First-principles data

## reaction Ru(CH2CHCHCH2)(PhEt)* → Ru(CH2CHCHCH)(PhEt)* + H* on Ru(0001) precovered with 5.0 O per nm², 1.59 nm² cell, PhEt: ethylbenzene
harmonic transition-state theory on RPBE//rev-vdW-DF2 results
remark: may be too fast, as any rise to the separated fragments isn't counted
log10 of the reaction probability per collision from the gas (300 °C, if the layer doesn't block it): -14.7

## a-In–Ga–Zn–O with cation ratio In:Ga:Zn = 1:2:1, In atom (bonded to 5 O; to 6 O without the defect; 2.48 Å from the defect) at an O vacancy (charge +2; the missing O was bonded to 2 In, 1 Ga and 1 Zn; nearest metals In at 2.3 Å, In at 2.5 Å, Ga at 2.5 Å, Zn at 2.5 Å and In at 3.3 Å)
r2SCAN results
remark: such values missed their lab check, which had only other elements; a learned potential made the glass
quadrupole coupling C_Q of ¹¹⁵In: 345 MHz
field-gradient asymmetry η: 0.28